[r²SCAN] BAsO₃ (P2₁3): ε_∞ = 2.11, lowest zone-centre optical mode frequency = 45 cm^-1, top of the phonon spectrum at Γ with the LO–TO correction applied = 1396 cm^-1
[HSEsol] AuMg₃RbTe₄ (R3̄m): ε_∞ = 5.04, lowest zone-centre optical mode frequency = 28 cm^-1, top of the phonon spectrum at Γ with the LO–TO correction applied = 286 cm^-1
[HSE06] Ti₂La₂O₇ pyrochlore: ε_∞ = 5.04, lowest zone-centre optical mode frequency = -112 cm^-1, top of the phonon spectrum at Γ with the LO–TO correction applied = 733 cm^-1
[HSE06, on the structure from r2SCAN+U] SnTi₃Cu₄Na₈O₁₆ (P1̄): ε_∞ = 3.91
[HSE06] delafossite TaAgN₂: ε_∞ = 9.69, lowest zone-centre optical mode frequency = 49 cm^-1, top of the phonon spectrum at Γ with the LO–TO correction applied = 758 cm^-1
[r²SCAN] SnPb₃Ge₄Te₈ (R3m): ε_∞ = 31.94
[HSEsol] Cd₃MgSi₄P₈ (Cc): ε_∞ = 8.65, lowest zone-centre optical mode frequency = 62 cm^-1, top of the phonon spectrum at Γ with the LO–TO correction applied = 538 cm^-1
[HSE06] WTa₂TiSr₂O₁₂ (P3): ε_∞ = 3.67, lowest zone-centre optical mode frequency = 35 cm^-1, top of the phonon spectrum at Γ with the LO–TO correction applied = 856 cm^-1
[r2SCANh] AlGaCdSiAs₄ (P4̄2₁m): ε_∞ = 9.90, lowest zone-centre optical mode frequency = 56 cm^-1, top of the phonon spectrum at Γ with the LO–TO correction applied = 412 cm^-1
[r²SCAN] Ti₂NiZn₃O₉ (P3c1): ε_∞ = 8.20, lowest zone-centre optical mode frequency = 73 cm^-1, top of the phonon spectrum at Γ with the LO–TO correction applied = 790 cm^-1
[r2SCANh] Ti₃Cu₃Li₅GeO₁₂ (P1̄): ε_∞ = 5.02, lowest zone-centre optical mode frequency = 72 cm^-1, top of the phonon spectrum at Γ with the LO–TO correction applied = 802 cm^-1, Δn(0) = 1.95, frequency of the softest polar mode = 87 cm^-1
[r2SCANh] TiCdO₃ (Pnma): ε_∞ = 5.85, lowest zone-centre optical mode frequency = -81 cm^-1, top of the phonon spectrum at Γ with the LO–TO correction applied = 801 cm^-1
[HSE06, on the structure from r2SCAN] FeGa2N3 (Cmc21): ε_∞ = 6.30
[r2SCAN0] HoLuF6 (Fm-3m): ε_∞ = 1.83, lowest zone-centre optical mode frequency = 27 cm^-1, top of the phonon spectrum at Γ with the LO–TO correction applied = 621 cm^-1
[r2SCANh] Ga2Al6P6S3 (Cmc21): ε_∞ = 6.37, lowest zone-centre optical mode frequency = 55 cm^-1, top of the phonon spectrum at Γ with the LO–TO correction applied = 555 cm^-1
[r²SCAN] Ni₃Hf₃Sb₄ (I4̄3d): ε_∞ = 28.15, lowest zone-centre optical mode frequency = 76 cm^-1, top of the phonon spectrum at Γ with the LO–TO correction applied = 283 cm^-1
[r2SCANh] SiN (Pbca): ε_∞ = 4.72, lowest zone-centre optical mode frequency = 157 cm^-1, top of the phonon spectrum at Γ with the LO–TO correction applied = 1082 cm^-1
[HSE06, on the structure from r2SCAN+U] Na₃CaFe₂P₃O₁₂ (C2/c): ε_∞ = 2.74
[PBE0] ErBO₃ (P1̄): ε_∞ = 3.42, lowest zone-centre optical mode frequency = 73 cm^-1, top of the phonon spectrum at Γ with the LO–TO correction applied = 1444 cm^-1
[HSE06, on the structure from r2SCAN+U] WNpO₆ (P4): ε_∞ = 5.38
[r2SCAN+U] VTaO₅ (P4/n): ε_∞ = 5.04
[r²SCAN] WThLi₂N₄ (Pc): ε_∞ = 5.80, lowest zone-centre optical mode frequency = 53 cm^-1, top of the phonon spectrum at Γ with the LO–TO correction applied = 893 cm^-1, average frequency ω_avg of the polar lattice vibrations = 196 cm^-1
[r²SCAN] AlGaScN₃ (Cc): ε_∞ = 5.36, lowest zone-centre optical mode frequency = 171 cm^-1, top of the phonon spectrum at Γ with the LO–TO correction applied = 811 cm^-1, average frequency ω_avg of the polar lattice vibrations = 473 cm^-1
[HSE06] TiZr₃Pb₄O₁₂ (R3m): ε_∞ = 5.35, lowest zone-centre optical mode frequency = 22 cm^-1, top of the phonon spectrum at Γ with the LO–TO correction applied = 814 cm^-1
[PBE0] HfLu₆O₁₁ (Cmc2₁): ε_∞ = 3.33, lowest zone-centre optical mode frequency = 22 cm^-1, top of the phonon spectrum at Γ with the LO–TO correction applied = 710 cm^-1
[r²SCAN] Ba₃Al₂TiO₁₀B₂F₂ (Amm2): ε_∞ = 3.43, lowest zone-centre optical mode frequency = 82 cm^-1, top of the phonon spectrum at Γ with the LO–TO correction applied = 1361 cm^-1, frequency of the softest polar mode = 82 cm^-1, Δn(0) = 2.37
[r²SCAN] In₄Ge₄Si₄AsP₃ (Cm): ε_∞ = 12.13
[r2SCANh] BeCN₂ (I4̄m2): ε_∞ = 3.41, lowest zone-centre optical mode frequency = 371 cm^-1, top of the phonon spectrum at Γ with the LO–TO correction applied = 2338 cm^-1
[r²SCAN] MoTaCuO₆ (P2₁): ε_∞ = 8.96, minimum optical vibrational frequency = 44 cm^-1, top of the phonon spectrum at Γ with the LO–TO correction applied = 924 cm^-1, greatest of the three principal refractive indices = 3.34, largest principal Born effective charge of Mo = 9.63 e
[r2SCAN+U] TiMgCu₂O₄ (P2/m): ε_∞ = 5.86, lowest zone-centre optical mode frequency = 53 cm^-1, top of the phonon spectrum at Γ with the LO–TO correction applied = 771 cm^-1, frequency of the softest polar mode = 53 cm^-1, Δn(0) = 3.04
[r2SCANh] WLa₂O₆ (P31c): ε_∞ = 4.74, lowest zone-centre optical mode frequency = 60 cm^-1, top of the phonon spectrum at Γ with the LO–TO correction applied = 811 cm^-1
[r²SCAN] Ca2AgO3 (P-1): ε_∞ = 11.02, lowest zone-centre optical mode frequency = 87 cm^-1, top of the phonon spectrum at Γ with the LO–TO correction applied = 583 cm^-1